C$_{5}$F$_{3}$BrOS (space group P2$_{1}$/c, monoclinic) by rVV10 (remark: doubtful: it relaxed to a cell whose proportions differ from the given one's by over 8%) -> lowest optical phonon at the zone centre (negative if imaginary) 17.22 cm⁻¹